rev-vdW-DF2 gives the reaction Si2H6* → 2 SiH3* on Ru/Si-terminated CsCl-type RuSi(110) precovered with 6.2 CO per nm² (slab cell with a surface area of 0.97 nm²) (remark: this method missed its lab check on clean surfaces' barriers; an adsorbate has partly split; an adsorbed state may be short-lived; it may split as it lands) a forward activation barrier from the adsorbed reactant of 0.65 eV.

optB88-vdW//rev-vdW-DF2 predicts that the reaction Ni(PF3)4* → Ni(PF3)3* + PF3* on Al-terminated Ni2Al3(10-11) (remark: the same calculation in rev-vdW-DF2 missed its lab check; only an estimate, as no saddle converged) has a forward activation barrier from the adsorbed reactant of 0.68 eV and a transition-state energy referenced to the vapour-phase reactant of 0.00 eV.